Simulation summary

Compound	Method	Remark	Result
amorphous tantalum niobium barium oxide (Ta0.52Nb0.28Ba0.2O2.2)	r2SCAN+rVV10	a learned potential made the glass	density 6.317 g cm⁻³; E-modulus 68.3 GPa; avg. CN of cations 6.22; bond length (mean) 2.208 Å; E_form -3.08 eV atom⁻¹
amorphous titanium bismuth oxide (Ti0.8Bi0.2O1.9)	r2SCAN+rVV10	a learned potential made the glass	density 5.168 g cm⁻³; E-modulus 109 GPa; avg. CN of cations 5.78; bond length (mean) 2.036 Å; E_form -2.97 eV atom⁻¹
a-Te-S-Ga-Sb (38 at.% S, 12 at.% Ga and 7 at.% Sb, balance Te)	r2SCAN+rVV10	a learned potential made the glass	density 4.679 g cm⁻³; E-modulus 23.6 GPa; average CN 2.54; bond length (mean) 2.526 Å; E_form -0.173 eV atom⁻¹
amorphous silicon potassium sodium germanium oxide (Si0.5K0.25Na0.15Ge0.1O1.4)	r²SCAN	a learned potential made the glass	static relative permittivity 6.05
a-SiAlSrON (32.6 at.% Si, 5.4 at.% Al, 3.3 at.% Sr, 23.5 at.% O and 35.3 at.% N)	r2SCAN+rVV10	a learned potential made the glass	density 3.038 g cm⁻³; E-modulus 164 GPa; avg. CN of cations 4.24; bond length (mean) 1.846 Å; E_form -1.83 eV atom⁻¹
a-SiBON (27.9 at.% Si, 10.9 at.% B, 39.2 at.% O and 22 at.% N)	r²SCAN	a learned potential made the glass	static relative permittivity 4.96
amorphous hafnium yttrium niobium oxide (Hf0.6Y0.34Nb0.06O1.86)	r2SCAN with HSE06's shift	a learned potential made the glass	calculated optical band gap (Tauc) 4.76 eV; refractive index (633 nm) 2.073
amorphous Si50.5Al40.5Ti9 oxide	r²SCAN	a learned potential made the glass	E_form -2.982 eV atom⁻¹
a-SiBLaON (30.3 at.% Si, 6.2 at.% B, 4.5 at.% La, 23.6 at.% O and 35.4 at.% N)	r2SCAN with HSE06's shift	a learned potential made the glass	refractive index (633 nm) 1.891
amorphous Si42Y36Al22 oxide	r²SCAN	a learned potential made the glass	E_form -3.284 eV atom⁻¹
a-As4TeSe5	r²SCAN	a learned potential made the glass	static relative permittivity 13.1
amorphous Sb35Ge13Se27Te25	r2SCAN with HSE06's shift	a learned potential made the glass	refractive index (1550 nm) 4.337
amorphous Mg65Al35 oxide	a learned potential	-	density 2.927 g cm⁻³; total atom concentration 87.05 atoms/nm³; cation coordination number (average) 4.591
a-H-C-Si-O (33 at.% C, 11 at.% Si and 6 at.% O, balance H, ρ = 2.115 g/cm³)	r2SCAN with HSE06's shift	a learned potential made the glass; this method failed a lab check: refractive index	refractive index (633 nm) 2.073
a-S-As-Ge-Si (27 at.% As, 18 at.% Ge and 15 at.% Si, balance S)	a learned potential	-	density 3.037 g cm⁻³; total atom concentration 36.33 atoms/nm³; mean coordination number (MCN) 2.918
a-Ge2AsS2	r2SCAN+D3	a learned potential made the glass	E_form -0.105 eV atom⁻¹